Simulation summary

* ThPd2Ge2 (No. 139), (1 0 0)-oriented surface, 8.5 Å film: DFT-PBEsol work function 4.23 eV
* NbAu2 (P6/mmm), (10-10) surface, 16.0 Å film: DFT-r2SCAN work function 5.31 eV
* Pt2NiSi4 (No. 166), (11-20)-oriented surface, 9.4 Å film: DFT-HSE06 work function 4.95 eV
* Ru2CuAl3 (No. 123), (1 1 0)-oriented surface, 8.6 Å film: DFT-HSE06 work function 4.75 eV
* Mg3La (No. 194), (0001)-oriented surface, 5.2 Å film: DFT-PBEsol work function 3.38 eV
* Zr6Al2P (No. 189), (10-10)-oriented surface, 19.5 Å film: MS-B86bl work function 3.60 eV
* ScNi2Sb (P63/mmc), (10-10) surface, 3.6 Å film: DFT-r2SCAN work function 3.39 eV
* Zr3IrNi2Zn3 (P-62m), (10-10) surface, 18.3 Å film: DFT-r2SCAN work function 3.84 eV
* CaYS2 (P4/mmm), (110) surface, 5.5 Å film: DFT-PBEsol (remark: doubtful) work function 2.35 eV
* La2AgSi, (010) thin film, about 9 Å thick (on the ordered crystal's own axes), with Li for the outermost Ag: DFT-r2SCAN work function 2.78 eV
* AgCu5 (No. 38), (1 1 0)-oriented surface, 4.4 Å film: DFT-HSE06 work function 4.10 eV
* YbAu2 (No. 139), (1 1 0)-oriented surface, 12.9 Å film: DFT-HSE06 work function 3.33 eV
* MgCoGa2, (010) film, about 7 Å thick (on the ordered crystal's own axes): DFT-r2SCAN work function 4.54 eV
* Sc4Ru2ZnGa (R-3m), (11-20) surface, 6.9 Å film: DFT-PBEsol work function 3.89 eV
* YNiZnSi2 (No. 119), (1 0 0)-oriented surface, 5.9 Å film: DFT-r2SCAN work function 4.37 eV
* TiW3 (No. 71), (0 1 0)-oriented surface, 4.4 Å film: DFT-HSE06 work function 4.71 eV
* W2Mo, (101) film, about 12 Å thick ({310} on the underlying cubic axes), with V for the outermost W: DFT-PBEsol work function 3.88 eV
* Y3ZnGa2, (110) film, about 10 Å thick, with In for the outermost Ga: DFT-HSE06 (remark: doubtful: this k-mesh is coarse for a metal) work function 3.70 eV
* MgTaIr2 (No. 123), (1 1 0)-oriented surface, 8.5 Å film: optB86b-vdW work function 4.80 eV
* RuNiCuAl2 (No. 107), (1 1 0)-oriented surface, 8.4 Å film: DFT-r2SCAN work function 4.84 eV
* Co2NiSi3, (11-20) thin film, about 8 Å thick ({110} on the underlying cubic axes): DFT (LDA) work function 5.07 eV
* WMo (No. 129), (1 0 0)-oriented surface, 4.4 Å film: r2SCAN+SOC work function 4.53 eV
* Mn3Ir (Pm-3m), (111) surface, 6.2 Å film: DFT-PBEsol (remark: doubtful) work function 5.16 eV
* CaCu2Ge (P63/mmc), (10-10) surface, 3.6 Å film: HSEsol (remark: doubtful) work function 3.21 eV
* AgCuF6 (No. 148), (11-20)-oriented surface, 13.1 Å film: DFT-PBEsol work function 8.75 eV
* Ba2IrO6 (Fm-3m), (110) surface, 11.4 Å film: DFT-PBEsol work function 5.34 eV
* Ag4CuZn5 (No. 123), (1 1 0)-oriented surface, 8.3 Å film: r2SCAN+SOC work function 4.48 eV
* In2TeS, P_S in a sheet, 1 in 9: DFT-PBEsol (remark: doubtful) work function 5.66 eV
* AgCo2NiF8, (010) thin film, about 10 Å thick (on the ordered crystal's own axes), with Cl for the outermost F: DFT-r2SCAN work function 6.58 eV
* zirconium ditelluride (ZrTe2) (No. 12), (0 1 0)-oriented surface, 5.8 Å film: vdW-DF3-opt1 work function 4.68 eV
* TiMo2 (P-3m1), (11-20) surface, 8.8 Å film: r2SCAN+rVV10+SOC work function 4.53 eV
* Sc2SbSe (No. 187), (11-20)-oriented surface, 5.9 Å film: DFT (LDA) work function 4.17 eV